DFT results

Within hybrid DFT (HSE06), a Si dangling bond (backed by three Si, a centre of the Pb family) near the interface of SiO2 on (001)-oriented Si (structure model 2) (in the silicon, 1.3 Å away from interface 2) (remark: one site in one model) is found to have a net spin moment, q = +1 of 0.00 μB, a Si–Si bond length, the shortest bond of the Si atom, in charge state +1 of 2.271 angstrom and a Q(Si) from IAO analysis, charge state +1 of 0.20 e. Within hybrid DFT (HSE06), Mg on Ga's site with added H near the interface of amorphous HfO2 on amorphous InGa3Zn2O8 (2.9 Å into the amorphous InGa3Zn2O8 from interface 1) (remark: one site in one model) is found to have a net spin moment, q = +2 of 0.00 μB. V_N near the a-Al2O3/a-Si3N4 interface (z = 0.2 Å into a-Si3N4 (z = 0 at interface 2), bonding neighbors: 2 Al, 2 Si) was studied in hybrid DFT (HSE06) (remark: one site in one model), where its net spin moment, q = -1 equals 0.00 μB and its smallest Si-Al spacing across the vacancy for defect charge -1 equals 2.34 angstrom. substrate-free 1L 2H-MoS2 with one Se adatom was studied in hybrid DFT (HSE06) (remark: such sites, shapes and spins missed their lab check), where its total spin moment, charge state +1 equals 1 μB, its separation between the Se atom and its closest neighbour, S, for q = +1 equals 2.12 angstrom, its Se height above the top atomic layer in charge state +1 equals 2.07 angstrom, its net atomic charge of Se from Bader analysis, charge state +1 equals 0.22 e, its total spin moment, charge state 0 equals 0.0 μB and its separation between the Se atom and its closest neighbour, S, for q = 0 equals 2.09 angstrom.